Calculated properties

Crystal  Symmetry  System  Method  Remark  Result
3C-SiC  F-43m  interstitial C, 3C polytype, charge 0, spin 1, about D2d symmetry, nucleus: C with 4 Si at 1.85 to 1.90 Å, 2.75 Å from the atom with the most spin, mean of 8 alike  r2SCAN on HSE06 geometries  in a test radical the isotropic part was over 25% off the all-electron value  isotropic ¹³C hyperfine coupling a 12.4 MHz; axial ¹³C hyperfine coupling b (A∥ = a + 2b) 1.67 MHz
C  Fd-3m  Ti on C's site, charge -1, spin 1/2, about D2d symmetry, nucleus: C with 4 C at 1.52 to 1.54 Å, 5.06 Å from the atom with the most spin, mean of 8 alike  DD-PBE0 on HSE06 geometries  -  isotropic ¹³C hyperfine coupling a 2.37 MHz; axial ¹³C hyperfine coupling b (A∥ = a + 2b) 0.08 MHz; net spin on the atom (in its Voronoi cell) 0.001 electrons